cubic Li<sub>7</sub>AsO<sub>2</sub> [Fd-3m, cubic] by r²SCAN -> B<sub>0</sub> 59 GPa
tetragonal LaCu<sub>3</sub>O<sub>6</sub> [P4/mmm, tetragonal] by r²SCAN -> calculated electronic band gap 0.00 eV
GeRu2O5 [C2/c], compare: mixture by BEEF-vdW -> formation energy calculated with the BEEF-vdW functional -1.019 eV/atom, σ(ΔE<sub>f</sub>) over the BEEF-vdW ensemble 0.235 eV/atom, spread in the energy relative to the mixture of competing phases 24 meV atom⁻¹, fraction of the ensemble in which it is lower in energy than the mixture of competing phases 0.00 %
orthorhombic GdBi<sub>3</sub>O<sub>6</sub> [Pnna, orthorhombic] by r2SCAN+rVV10 -> V/N 16.7 Å³/atom
orthorhombic ZnAlMoS<sub>4</sub> [Imm2, orthorhombic] by r²SCAN -> maximum local magnetic moment 1.39 μ_B, μ<sub>0M</sub> 0.00 T, E(lowest non-FM order) − E(FM) -233 meV per magnetic atom
tetragonal C2S (Ca<sub>2</sub>SiO<sub>4</sub>) [P-42m, tetragonal] by r²SCAN -> shear elastic modulus 11 GPa, Young's modulus 32 GPa [lab value: Ca2SiO4 (phase not stated): Young's modulus = 140 GPa]
MgSnSb2 [I-42d] by QSGW with the vertex -> quasiparticle band gap from QSGW including vertex corrections 1.14 eV, minimum vertical gap E<sub>g</sub>,dir at the vertex-corrected QSGW level 1.14 eV
monoclinic Ba<sub>5</sub>B<sub>29</sub>O<sub>4</sub> [P2<sub>1</sub>/c, monoclinic] by r²SCAN -> V/N 10.8 Å³/atom
tetragonal BaAu<sub>2</sub>S<sub>2</sub> [I4<sub>1</sub>/amd, tetragonal], light: 405, lifetime: 1, gap: HSE06, bands: semilocal by a photovoltaic cell's simulation (drift-diffusion, with HSE06's gap and AMSET on r2SCAN's bands) -> η<sub>PV</sub> (405 nm laser illumination) 51.8 %, Voc (405 nm laser) 2.00 V, zero-bias spectral responsivity (SR) at a laser wavelength of 405 nm 296 mA/W, fill factor under 405 nm laser illumination 88 %
monoclinic Cu<sub>3</sub>SiTe [P2/c, monoclinic] by r2SCAN+rVV10 -> net spin moment 0.00 μB/atom
FeTaO4 [Cm], (001) surface by r²SCAN (remark: may be polar) -> surface energy σ 0.57 J/m^2
Th2HfZr3Se6S6 [Pm] by r2SCAN+rVV10 -> formation enthalpy -1.77 eV/atom
Hg3BeS4 [R-3] by r2SCAN+rVV10 -> mass density 7.57 g/cm³, decomposition energy (negative if stable) 124 meV atom⁻¹, crystal binding energy relative to isolated atoms 2.67 eV/atom, D(E<sub>F</sub>) 0.00 per eV per atom
orthorhombic SrScZrN<sub>3</sub> [Pmmn, orthorhombic] by r²SCAN -> formation enthalpy -1.64 eV/atom
HfTiCr2Ge2 [P-62m] by r²SCAN -> V/N 15.7 Å³/atom
triclinic KZnC<sub>13</sub>NF<sub>4</sub> [P1, triclinic], nonmagnetic calculation by r2SCAN+rVV10 -> formation enthalpy -0.71 eV/atom
monoclinic TiW<sub>2</sub>O<sub>6</sub> [P2<sub>1</sub>, monoclinic] by r2SCAN+U -> net spin moment 0.22 μB/atom
monoclinic HoGaBr<sub>6</sub> [C2/m, monoclinic] by r2SCAN+rVV10 -> V/N 33.4 Å³/atom
Ta2Co3Ni [R-3m], (20-25) surface by r²SCAN -> electron work function 4.20 eV
orthorhombic BaYGe<sub>2</sub> [Cmcm, orthorhombic] by r²SCAN -> V/N 28.0 Å³/atom
Ta7MnC8 [Fm-3m], j: 1.05, double counting: fixed, bands: r2scan, kelvin: 600 by r2SCAN+DMFT at 600 K with J = 1.05 eV and a fixed double counting, paramagnetic -> charge gap of the paramagnetic DMFT solution 0.0 eV, largest dynamically screened local magnetic moment along a single axis in the paramagnetic phase (DMFT) 3.58 μ_B, maximum DMFT instantaneous local moment √⟨m_z²⟩ 3.79 μ_B
LiFeAlH6 [P312] by HSE -> calculated electronic band gap 3.81 eV
Al2MoO6 [Pbcn] by r²SCAN -> calculated lowest direct bandgap 2.22 eV
monoclinic V<sub>8</sub>WGe [C2/m, monoclinic] by r²SCAN -> V/N 13.6 Å³/atom